DFT results

amorphous mixed oxide of indium, gallium and zinc in the atomic proportions 1:2:1, Zn atom (neighbours O at 1.89, 1.90, 1.93 and 2.10 Å; nearest metal Ga at 3.06 Å; 4.76 Å from the defect) at an O vacancy (charge +1; the missing O was bonded to 1 In, 1 Ga and 1 Zn; nearest metals In at 1.9 Å, Zn at 2.0 Å, Ga at 2.6 Å, Ga at 3.7 Å and Ga at 3.9 Å) by HSE06 on r²SCAN geometries (remark: a learned potential made the glass; this form is never the stable one in HSE06) → net s spin on the atom (in its PAW sphere) 0.001 electrons, net p spin on the atom (in its PAW sphere) 0.001 electrons, net d spin on the atom (in its PAW sphere) 0.002 electrons
pair of neutral V and Rh atoms in vacuum, CM-frame energies, classical scattering off the repulsive wall of the lowest electronic state found by scalar-relativistic PBE0 (remark: not checked against measurements) → momentum-transfer cross section (at 100 eV) 3.64 Å², momentum-transfer cross section (at 300 eV) 2.36 Å², momentum-transfer cross section (at 1000 eV) 1.35 Å², momentum-transfer cross section (at 3000 eV) 0.704 Å²
orthorhombic Ga3Pt5 (Cmmm, #65), at the r2SCAN equilibrium geometry, lattice constants ordered c < a < b by DFT-r2SCAN (remark: the lattice has imaginary phonons at 295 K in one or more functionals) → ballistic conductance per area (across the (001) plane) 0.547 ×10¹⁵ S/m², ballistic conductance per area (across the (100) plane) 0.653 ×10¹⁵ S/m², ballistic conductance per area (across the (010) plane) 0.312 ×10¹⁵ S/m², ballistic conductance per area (across the (110) plane) 0.525 ×10¹⁵ S/m², ballistic conductance per area (across the (101) plane) 0.556 ×10¹⁵ S/m², ballistic conductance per area (across the (011) plane) 0.515 ×10¹⁵ S/m²
reaction Ni(tmeda)Cl* + Al(C2H5)3Cl* → Ni(tmeda)(C2H5)Cl* + Al(C2H5)2Cl* on Al/Ni-terminated NiAl(110), tmeda: tetramethylethylenediamine by RPBE//rev-vdW-DF2 (remark: this method puts whole depositions too far uphill) → reaction energy (each species adsorbed separately) 0.02 eV